Computed values

Crystal & Space group & Case & Method & Remark & Result \\
\hline
MgRhPdZn & F-43m & - & DFT (r2SCAN) & - & lowest ω_opt(Γ) (< 0 if imaginary) 161.2 cm-1 \\
TiAlB4 & P6/mmm & 1/1 superlattice & RPA@r2SCAN & - & formation energy -0.5 eV per atom \\
monoclinic RbCN & Cc & - & mTASK & - & hole eff. mass (directional harmonic avg.) 3.051 m0 \\
MgHg4S4Se & R3m & -0.8% isotropic strain within the (0001) plane & HISS & - & computed E_g 1.2 eV \\
YAuSe2 & R-3m & - & DFT (r2SCAN) & - & formation energy -1.3 eV per atom \\
MnCu4In & F-43m & +1% uniaxial strain along [110] & SCAN+rVV10 & - & total magnetic moment per atom 0.7 Bohr magnetons per atom \\
MgMnNi4Au2N2 & I4/mmm & -3% biaxial strain in the (100) plane, other dimensions held & DFT (r2SCAN) & not the ground state & electronic DOS in a window of about ±0.2 eV centered on the Fermi energy 0.413 states/eV per atom; spin polarization around the Fermi energy -3.55 %; maximum spin magnetic moment on a single atom 3.089 μ_B; ΔE vs. the undeformed cell 29.31 meV atom⁻¹; average of the two in-plane principal stresses (tension taken as positive) -14.50 GPa \\
Y2ZrN3 & C2/m & - & hybrid DFT (HSE06) & - & volume 13 Å³ per atom \\